The complex formed by an O-site vacancy and N substituting for O (V_O–N_O) in monoclinic ZrO2 (charge 0, spin 1/2, on the O site with 4 Zr at a mean 2.21 Å and the O site with 3 Zr at a mean 2.09 Å, about C1 symmetry, nucleus: Zr with 6 O at 2.04 to 2.27 Å, with the most spin) was studied in HSE06, where its local spin population from Voronoi analysis equals 0.297 electrons, its l = 0 projected spin population in the atom's PAW sphere equals 0.027 electrons, its integrated p spin density inside the atomic PAW sphere equals 0.007 electrons, its d-orbital spin population in the atom's PAW sphere equals 0.111 electrons and its N_f↑ − N_f↓ in the atom's PAW sphere equals 0.001 electrons.
Cu substituting for In (Cu_In) in bixbyite In2O3 (charge +1, spin 3/2, on the In site with 6 O at a mean 2.18 Å, about C1 symmetry, nucleus: Cu with 6 O at 1.99 to 2.08 Å, part of the defect and with the most spin) was studied in r2SCAN on HSE06 geometries (remark: the ground state is unsure), where its local spin population from Voronoi analysis equals 0.970 electrons.
N on the Si site (N_Si) in beta-Si3N4 in P63/m (charge 0, spin 1/2, about C1 symmetry, nucleus: Si with 4 N at 1.71 to 1.77 Å, 2.63 Å from the atom with the most spin) was studied in HSE06, where its local spin population from Voronoi analysis equals 0.014 electrons, its l = 0 projected spin population in the atom's PAW sphere equals 0.003 electrons, its integrated p spin density inside the atomic PAW sphere equals 0.006 electrons and its d-orbital spin population in the atom's PAW sphere equals 0.003 electrons.
Within PBEsol on HSE06 geometries, the complex formed by the F interstitial and Mg substituting for Zn (F_i–Mg_Zn) in InGaZnO4 in P2/m (Ga and Zn ordered in rows, charge 0, spin 1/2, about C1 symmetry, nucleus: F with 1 Ga at 1.85 Å and 1 Mg at 1.88 Å, part of the defect, 2.26 Å from the atom with the most spin) (remark: a lower, rearranged state exists) is found to have a local spin population from Voronoi analysis of 0.041 electrons.